[r2SCAN+SOC] intermetallic TaMn(110) in Pm-3m, No. 221, t_film = 6.4 Å: WF = 4.70 eV
[PBEsol] intermetallic RuIr₂Co₂, film with its surfaces parallel to the (0001) planes, about 10 Å thick, orientation given in the ordered crystal's axes, with copper in place of the outermost iridium: mean nearest-neighbour (NN) spacing = 2.482 Å, separation of the outermost nuclei along the surface normal = 7.897 Å, substituent–host NN distance in the slab = 2.474 Å
[PBEsol] Hf₃C₂N(10-10) in P-3m1, No. 164, t_film = 5.6 Å: N(E) within ~0.2 eV of E_F = 0.626 states/eV per atom
[HSE06] intermetallic Rh₄CuAl₃ in Pmmm, No. 47, Ni replacing Cu (Ni_Cu), site fraction 1/4: N(E) within ~0.4 eV of E_F = 0.278 states/eV per atom
[SevenNet-l3i5 (machine-learned potential)] L21 TaCo₂Al(110), t_film = 8.3 Å: surface energy = 1.86 J m⁻²
[sX-LDA] SnO (tin(II) oxide) in P2₁2₁2₁, No. 19, (010) face, t_film = 5.4 Å: calculated lowest direct bandgap = 2.608 eV; vs expt.: bulk SnO (P4/nmm): smallest direct gap = 2.27 eV
[PBEsol] Ti₄AlSiN₂(11-20) in P-6m2, No. 187, t_film = 5.9 Å: surface energy = 2.42 J m⁻²
[MS-B86bl] intermetallic La₂Ni₂Sn in P4/mbm, No. 127, neutral La-site vacancy (V_La), 30-atom supercell, referenced to the pure elements (remark: doubtful: it includes the strain energy of another functional's geometry): E_f = 3.64 eV
[r2SCAN] intermetallic MgPt₂Ga in P6₃/mmc, No. 194, neutral C interstitial (Cᵢ), 32 atoms per supercell: largest displacement of a host atom = 1.941 Å
[MS-B86bl] titanium phosphide (Ti₄P₅) in I4/m, No. 87: optical reflectance for 589 nm light = 49.20 %, RI at 589 nm = 3.521, extinction coefficient κ (λ = 589 nm) = 2.699, RI at 193 nm = 1.548, extinction coefficient κ (λ = 193 nm) = 1.884
[r2SCAN+D3(BJ)-ATM] KAs₄O₆Br in P6/mmm, No. 191, neutral K self-interstitial (Kᵢ), 36-atom supercell, referenced to the pure elements (remark: doubtful: it includes the strain energy of another functional's geometry): E_f = 1.12 eV
[PBEsol] intermetallic PtPd₅(010) in C2/m, No. 12, t_film = 12.4 Å: surface energy = 1.99 J m⁻²